Q: What does AM05 give for CoRhAl2 (space group No. 123)?
A: The density of electronic states g(E) within roughly 0.2 eV on either side of the Fermi level is 0.392 states/eV per atom, the mean magnitude of the group velocity on the Fermi surface is 3.330 10⁵ m/s, the spin polarisation of the electronic states near the Fermi level is 16.12 % and the maximum local spin moment is 0.226 μ_B.

Task: estimate the DFT-PBE result for a freestanding sheet of BiSb5Te9 (+2% uniaxial strain in its plane, at right angles to a shortest lattice vector).
Answer: electron affinity (EA) 4.54 eV

Task: estimate the DFT-PBEsol result for Pt3Hg3Ga2 (space group No. 25).
Answer: mean atomic volume 18.1 Å3/atom

Task: estimate the PET-OMat-S (machine-learned potential) result for TaW2Mo2C5 (space group No. 187).
Answer: K0 343 GPa

Task: estimate the r2SCAN+D3(BJ)-ATM result for hafnium titanate (HfTiO4) (space group No. 26) (-0.75% biaxial strain in the (100) plane).
Answer: hole effective mass (harmonic mean over directions) 3.842 mₑ

Task: estimate the DFT (LDA) result for a freestanding sheet of lead(II) bromide (PbBr2).
Answer: electron affinity (EA) 4.45 eV

Task: estimate the DFT-PBE result for Ca2ZrTiO6 (space group No. 123).
Answer: mean atomic volume 13.0 Å3/atom

Task: estimate the DFT (LDA) result for BaCaAs (space group No. 139).
Answer: theoretical band gap Eg 0.00 eV